Computed values

* a free-standing (100) film of 6 cation layers cut from polar orthorhombic (Pca21) HfO2, polar axis c, 1×2 cell, bare, doped with 1 Ce for Hf per 51 Å² cell, dopants in the middle layers: r2SCAN+rVV10 (remark: not checked against measurements) ⟨ECoN⟩ of Ce 6.6, average Ce bond length 2.256 angstrom, average Bader charge on the cerium atoms 2.39 e, mean change in the vectors of bonds distant from the dopant sites 0.02 angstrom